Computed values

We ran DFT-HSE06 on ZrPtGe [F4̄3m, #216] and found that its calculated energy gap is 1.59 eV.